Computed values

Crystal	Symmetry	Theory	Remark	Mixing energy relative to Cd5HgS3Te3 and Cd5HgS3Se3 in the Pm structure [meV atom⁻¹]
Cd5HgS3Te2Se	Pm, no. 6	hybrid DFT (HSE06)	doubtful: it includes the strain energy of another functional's geometry	2.728